Relaxed structures from a DFT study of TiF4 adsorbed on Al-terminated γ-TiAl(110) precovered with 3.7 CH3CH(CH2)CH3 per nm²

They can include metastable forms and reference structures, such as a clean host or a free molecule. Learned potentials proposed many of the starting structures, and made any amorphous part.

A slab (Al48C20F4H45Ti37, net moment 0.9 μB), relaxed in rev-vdW-DF2 with the first 48 atoms held:
154
Lattice="12.1905 0 0 -4.0635 11.2331 0 0 0 30" pbc="T T F"
Al 0 1.404 6
Al 4.064 1.404 6
Al 8.127 1.404 6
Al 0 4.212 6
Al 4.064 4.212 6
Al 8.127 4.212 6
Al 0 7.021 6
Al 4.064 7.021 6
Al 8.127 7.021 6
Al 0 9.829 6
Al 4.064 9.829 6
Al 8.127 9.829 6
Ti 2.032 0 7.404
Ti 6.095 0 7.404
Ti 10.159 0 7.404
Ti 2.032 2.808 7.404
Ti 6.095 2.808 7.404
Ti 10.159 2.808 7.404
Ti -2.032 5.617 7.404
Ti 2.032 5.617 7.404
Ti 6.095 5.617 7.404
Ti -2.032 8.425 7.404
Ti 2.032 8.425 7.404
Ti 6.095 8.425 7.404
Al 0 1.404 8.808
Al 4.064 1.404 8.808
Al 8.127 1.404 8.808
Al 0 4.212 8.808
Al 4.064 4.212 8.808
Al 8.127 4.212 8.808
Al 0 7.021 8.808
Al 4.064 7.021 8.808
Al 8.127 7.021 8.808
Al 0 9.829 8.808
Al 4.064 9.829 8.808
Al 8.127 9.829 8.808
Ti 2.032 0 10.212
Ti 6.095 0 10.212
Ti 10.159 0 10.212
Ti 2.032 2.808 10.212
Ti 6.095 2.808 10.212
Ti 10.159 2.808 10.212
Ti -2.032 5.617 10.212
Ti 2.032 5.617 10.212
Ti 6.095 5.617 10.212
Ti -2.032 8.425 10.212
Ti 2.032 8.425 10.212
Ti 6.095 8.425 10.212
Al -0.012 1.408 11.566
Al 4.069 1.382 11.637
Al 8.128 1.428 11.635
Al 0.017 4.241 11.604
Al 4.065 4.206 11.616
Al 4.073 7.005 11.605
Al 8.116 6.961 11.627
Al 0.005 7.09 11.616
Al 4.074 9.83 11.649
Al 8.101 9.796 11.589
Al 8.112 4.192 11.712
Al 0.023 9.85 11.713
Ti 1.977 2.791 12.976
Ti 10.257 2.833 13.009
Ti -1.952 5.637 13.026
Ti 1.989 5.711 13.009
Ti 6.123 8.319 13.02
Ti -2.112 8.429 13.023
Ti -2.157 11.218 12.969
Ti 6.136 11.227 12.971
Ti 2.13 8.485 13.114
Ti 6.229 0.04 13.2
Ti 5.995 2.753 13.212
Ti 6.048 5.525 13.18
Al 3.858 1.299 14.289
Al -0.019 1.402 14.272
Al 8.326 1.473 14.305
Al 3.796 4.191 14.326
Al 8.195 6.949 14.327
Al 4.059 7.001 14.281
Al -0.077 7.158 14.301
Al 8.052 9.795 14.45
Al 4.344 9.831 14.581
Al 0.005 4.235 14.721
H 1.588 8.921 14.896
Al 9.111 4.217 15.047
H 1.645 10.765 15.008
C 2.288 9.813 15.137
Al -1.205 9.871 15.134
H 6.287 3.222 15.336
C 5.654 4.15 15.275
H 6.361 5.021 15.345
H 3.644 4.164 16.305
F 5.122 9.844 16.292
F 7.867 9.865 16.319
H 1.577 4.913 16.547
C 4.744 4.188 16.578
C 0.505 4.645 16.655
H 4.978 6.359 16.738
C 2.143 9.691 16.707
H 0.458 1.784 16.847
H 2.242 7.514 16.796
H 4.642 2.034 16.882
H 0.002 5.605 16.885
H 1.051 9.635 16.851
H 6.25 0.611 16.979
H 7.901 3.089 16.994
C 8.724 3.829 16.975
H -2.13 11.138 16.962
H -2.299 6.359 17.128
C -1.328 10.384 17.074
H 3.777 8.308 17.215
H 2.043 2.435 17.311
H 9.613 3.256 17.31
C 2.686 8.391 17.296
C 4.911 2.944 17.444
C 4.883 5.475 17.39
H -0.45 10.959 17.424
C 2.586 10.942 17.464
H 3.675 11.058 17.52
C 0.993 2.345 17.636
H 7.578 5.547 17.566
H -2.485 8.672 17.687
Ti 6.485 9.886 17.707
H 5.952 2.842 17.781
H -0.121 7.933 17.815
C 0.359 3.713 17.865
C 8.427 4.964 17.963
H 5.77 5.445 18.033
H 4.002 5.62 18.033
H -0.715 3.546 18.06
C 9.589 5.939 18.103
C -1.75 9.359 18.14
H 4.26 2.999 18.33
H 2.426 8.33 18.364
F 10.373 0.245 18.506
H 0.966 1.731 18.55
H -1.725 5.446 18.548
H 2.198 10.912 18.495
F 6.56 8.313 18.564
C -0.568 8.524 18.63
H 9.302 6.774 18.758
H 2.048 4.499 18.997
H 0.216 9.179 19.047
H -3.296 10.65 19.009
C 0.96 4.364 19.12
H 7.184 3.746 19.308
C 8.046 4.428 19.349
H 0.524 5.358 19.304
C -2.432 10.043 19.331
H -0.872 7.824 19.422
H 8.89 3.865 19.78
H -1.736 10.732 19.838
H 0.796 3.744 20.017
H 7.797 5.25 20.041
H -2.784 9.307 20.073

A slab (Al48C20F4H45Ti37), relaxed in rev-vdW-DF2 with the first 48 atoms held:
154
Lattice="12.1905 0 0 -4.0635 11.2331 0 0 0 30" pbc="T T F"
Al 0 1.404 6
Al 4.064 1.404 6
Al 8.127 1.404 6
Al 0 4.212 6
Al 4.064 4.212 6
Al 8.127 4.212 6
Al 0 7.021 6
Al 4.064 7.021 6
Al 8.127 7.021 6
Al 0 9.829 6
Al 4.064 9.829 6
Al 8.127 9.829 6
Ti 2.032 0 7.404
Ti 6.095 0 7.404
Ti 10.159 0 7.404
Ti 2.032 2.808 7.404
Ti 6.095 2.808 7.404
Ti 10.159 2.808 7.404
Ti -2.032 5.617 7.404
Ti 2.032 5.617 7.404
Ti 6.095 5.617 7.404
Ti -2.032 8.425 7.404
Ti 2.032 8.425 7.404
Ti 6.095 8.425 7.404
Al 0 1.404 8.808
Al 4.064 1.404 8.808
Al 8.127 1.404 8.808
Al 0 4.212 8.808
Al 4.064 4.212 8.808
Al 8.127 4.212 8.808
Al 0 7.021 8.808
Al 4.064 7.021 8.808
Al 8.127 7.021 8.808
Al 0 9.829 8.808
Al 4.064 9.829 8.808
Al 8.127 9.829 8.808
Ti 2.032 0 10.212
Ti 6.095 0 10.212
Ti 10.159 0 10.212
Ti 2.032 2.808 10.212
Ti 6.095 2.808 10.212
Ti 10.159 2.808 10.212
Ti -2.032 5.617 10.212
Ti 2.032 5.617 10.212
Ti 6.095 5.617 10.212
Ti -2.032 8.425 10.212
Ti 2.032 8.425 10.212
Ti 6.095 8.425 10.212
Al 0.013 1.442 11.618
Al 8.115 1.355 11.621
Al -0.003 4.22 11.628
Al 4.071 4.249 11.627
Al 8.12 4.182 11.607
Al -0.002 7.017 11.624
Al 8.135 7.019 11.581
Al -0.005 9.818 11.628
Al 8.146 9.858 11.61
Al 4.071 1.41 11.661
Al 4.051 7.029 11.712
Al 4.062 9.797 11.66
Ti 10.236 0 13.036
Ti 2.021 0.059 13
Ti 6.123 2.775 13
Ti 10.085 2.775 13.018
Ti 6.167 5.612 12.982
Ti 10.091 5.575 13.017
Ti -2.076 8.442 12.989
Ti 6.198 8.453 13.02
Ti 2.072 2.9 13.077
Ti 1.999 11.146 13.089
Ti 1.96 5.645 13.182
Ti 1.943 8.397 13.209
Al 8.108 1.321 14.332
Al 0.031 1.461 14.318
Al -0.131 4.165 14.315
Al 4.217 4.294 14.303
Al 8.143 7.012 14.311
Al -0.171 9.852 14.335
Al -0.255 7.005 14.358
Al 4.199 9.788 14.357
Al 4.075 1.418 14.685
Al 8.194 4.189 14.717
Al 8.197 9.863 14.699
Al 5.258 7.072 15.137
H 2.378 6.122 15.202
C 1.648 6.989 15.237
H 2.281 7.913 15.352
H -0.231 6.496 16.354
C 0.834 6.802 16.586
H 2.029 11.039 16.567
C 4.086 1.824 16.67
C 7.891 4.216 16.719
H -1.527 4.36 16.727
H -2.767 8.938 16.674
C 8.565 9.642 16.673
H 11.381 0.907 16.754
H 4.745 2.709 16.8
H 6.882 3.773 16.836
H 1.352 4.689 16.811
H 0.347 8.924 16.826
H 3.058 2.182 16.878
H 7.786 5.273 17.038
H 5.409 9.668 17
H 1.624 0.164 17.052
C 5.106 6.897 17.128
H 7.723 9.086 17.123
H 9.088 2.495 17.277
H 4.672 5.9 17.335
C 1.381 5.624 17.395
C 0.688 8.067 17.43
C 5.934 0.306 17.537
H 6.157 6.818 17.477
H 3.416 8.189 17.47
C -3.269 10.853 17.548
H 6.622 1.168 17.578
H -0.235 11.115 17.574
C 11.825 0.605 17.721
C 4.485 0.765 17.709
C 8.881 3.516 17.662
C 10.209 4.271 17.729
H 2.429 5.813 17.669
H 1.636 8.351 17.905
C 4.384 7.975 17.957
C 5.161 9.289 18.006
H 10.049 5.294 18.116
H -0.032 1.521 18.237
H -0.056 7.9 18.225
H 11.011 0.16 18.315
H 0.796 5.479 18.315
H 2.164 10.838 18.336
H -1.26 3.764 18.389
H 4.589 10.073 18.528
H 6.108 9.146 18.551
H -1.887 9.75 18.837
C -2.777 10.392 18.928
C 4.265 1.297 19.131
H 7.368 2.779 19.066
C 8.294 3.373 19.073
H 3.228 1.634 19.275
H 4.925 2.161 19.318
H 3.495 6.585 19.409
C 4.112 7.496 19.388
H 8.627 9.807 19.433
H 8.043 4.37 19.477
H 1.545 0.009 19.578
H 9.006 2.89 19.763
H 4.485 0.53 19.891
H 5.064 7.268 19.895
H 3.595 8.27 19.979
F 7.801 6.836 21.183
F -1.798 5.636 21.494
Ti 8.891 6.045 22.329
F 8.14 4.579 22.956
F 9.242 7.149 23.658

A slab (Al48C20H45Ti36), relaxed in rev-vdW-DF2 with the first 48 atoms held:
149
Lattice="12.1905 0 0 -4.0635 11.2331 0 0 0 30" pbc="T T F"
Al 0 1.404 6
Al 4.064 1.404 6
Al 8.127 1.404 6
Al 0 4.212 6
Al 4.064 4.212 6
Al 8.127 4.212 6
Al 0 7.021 6
Al 4.064 7.021 6
Al 8.127 7.021 6
Al 0 9.829 6
Al 4.064 9.829 6
Al 8.127 9.829 6
Ti 2.032 0 7.404
Ti 6.095 0 7.404
Ti 10.159 0 7.404
Ti 2.032 2.808 7.404
Ti 6.095 2.808 7.404
Ti 10.159 2.808 7.404
Ti -2.032 5.617 7.404
Ti 2.032 5.617 7.404
Ti 6.095 5.617 7.404
Ti -2.032 8.425 7.404
Ti 2.032 8.425 7.404
Ti 6.095 8.425 7.404
Al 0 1.404 8.808
Al 4.064 1.404 8.808
Al 8.127 1.404 8.808
Al 0 4.212 8.808
Al 4.064 4.212 8.808
Al 8.127 4.212 8.808
Al 0 7.021 8.808
Al 4.064 7.021 8.808
Al 8.127 7.021 8.808
Al 0 9.829 8.808
Al 4.064 9.829 8.808
Al 8.127 9.829 8.808
Ti 2.032 0 10.212
Ti 6.095 0 10.212
Ti 10.159 0 10.212
Ti 2.032 2.808 10.212
Ti 6.095 2.808 10.212
Ti 10.159 2.808 10.212
Ti -2.032 5.617 10.212
Ti 2.032 5.617 10.212
Ti 6.095 5.617 10.212
Ti -2.032 8.425 10.212
Ti 2.032 8.425 10.212
Ti 6.095 8.425 10.212
Al -0.003 1.371 11.607
Al 4.084 1.435 11.613
Al 0.002 4.194 11.593
Al 4.073 4.225 11.623
Al 8.127 4.241 11.621
Al 0.002 7.023 11.598
Al 4.06 7.026 11.622
Al 0.007 9.846 11.62
Al 4.052 9.816 11.628
Al 8.132 1.391 11.658
Al 8.113 7.03 11.7
Al 8.129 9.793 11.703
Ti 2.098 0.01 13.022
Ti 6.074 0.042 13.03
Ti 2.005 2.798 12.983
Ti 10.175 2.77 12.979
Ti -1.988 5.599 12.961
Ti 2.002 5.598 13.016
Ti 1.966 8.447 13.027
Ti 6.081 11.152 13.037
Ti 6.153 2.882 13.078
Ti -1.956 8.441 13.077
Ti 6.026 5.657 13.153
Ti 6.007 8.388 13.167
Al -0.004 1.388 14.292
Al 4.076 1.47 14.307
Al -0.004 4.179 14.302
Al 3.97 4.181 14.305
Al 8.249 4.273 14.3
Al 0.001 6.98 14.336
Al 3.938 9.843 14.329
Al 3.851 7.029 14.366
Al 8.088 1.428 14.662
Al -0.082 9.831 14.759
Al -3.513 9.865 14.844
H 6.504 6.134 15.179
Al 9.376 6.94 15.156
C 5.785 7.01 15.21
H 6.425 7.93 15.29
H 3.88 6.817 16.395
H 9.515 0.716 16.632
C 8.633 1.383 16.617
H 5.128 4.678 16.642
C 4.996 6.867 16.58
H 1.482 7.658 16.607
H 1.515 1.092 16.717
C 7.98 10.028 16.734
C 0.24 10.163 16.724
H 7.04 10.609 16.703
H 5.981 2.141 16.834
H -0.923 5.077 16.766
H 1.221 10.673 16.767
H 9.016 2.385 16.894
H 4.993 9.018 16.996
H 7.687 9.008 17.022
H -0.5 10.937 17.004
C 9.036 6.723 17.124
H 8.852 4.572 17.234
C 5.315 5.552 17.288
H 7.968 6.953 17.282
H 3.093 11.198 17.287
C 5.169 8.061 17.515
C 7.6 0.916 17.648
H 6.377 5.517 17.572
H -2.609 7.536 17.643
C 1.436 8.113 17.611
H -0.688 8.42 17.616
C 1.015 0.859 17.672
H 0.058 1.411 17.697
H 2.362 8.697 17.748
C 6.469 1.935 17.802
C -1.329 5.081 17.792
C 9.362 5.381 17.8
C 0.223 9.032 17.765
H -2.32 10.076 17.772
C -3.295 10.591 17.834
H 6.185 8.086 17.931
H 6.87 2.89 18.184
H -1.109 4.1 18.243
H 4.705 5.444 18.198
H -0.779 5.85 18.36
H 1.429 7.3 18.355
H 4.462 7.988 18.355
H 1.65 1.254 18.482
H 5.697 1.584 18.505
H 4.968 11.086 18.913
C 8.252 0.625 19.005
C 8.841 5.341 19.243
C 0.184 9.59 19.194
C 8.314 10.299 19.224
H 7.758 5.526 19.293
H -0.682 10.25 19.347
H 7.331 10.785 19.34
H 8.728 1.536 19.407
H 8.177 9.217 19.379
H 1.094 10.181 19.395
H 7.511 0.277 19.744
H 9.042 4.366 19.716
H 9.339 6.119 19.846
H 0.134 8.781 19.943
H -3.218 10.675 20.024
